Calculations on the P-H pair (P_Si–H_i) in alpha-quartz SiO2 (charge 0, atom: P with 1 H at 1.40 Å and 4 O at 1.59 to 1.67 Å, part of the defect) with r²SCAN yield a ground-state Bader charge of P of 3.58 e.
With r2SCAN (VASP), we obtain for As-site P at the (111) ISF in InAs (space group F-43m) (q = 0) a QTAIM charge of P in the site adjacent to the fault plane of -0.8 e, a minimum P–In separation for the site nearest the fault plane of 2.598 Å, an off-site shift Δr(P) at the site closest to the fault of 0.00 Å, a QTAIM charge of P at a site remote from the fault of -0.8 e, a shortest P–In bond length far from the fault of 2.597 Å and an off-center displacement of P far from the fault of 0.00 Å.
Calculations on phosphorus on the rhodium sublattice at the γ_us configuration for (111) slip by 1/6[11-2] in Rh (space group Fm-3m) with r²SCAN yield a QTAIM charge of P in the site adjacent to the fault plane of -0.08 e, a nearest-neighbour distance of P at the site closest to the fault plane of 2.533 Å, a QTAIM charge of P at a site remote from the fault of -0.08 e, a d_NN(P) far from the fault of 2.486 Å and a V_rel (far from the fault) of -1.4 Å3.
Calculations on cleavage along a (111) plane doped with P at Cu sites in Cu (space group Fm-3m) (P at the cleaved surface after relaxation, P areal density 4.52 nm⁻², i.e. 1 per 4 in-plane primitive cells, uncharged cell, interlayer spacing 2.06 Å at the cut) with r²SCAN yield a partial charge on phosphorus from Bader analysis of -0.58 e, a d_min(P-Cu) of 2.525 Å and a signed perpendicular distance Δz of P above the outermost atom of the host of 0.02 Å.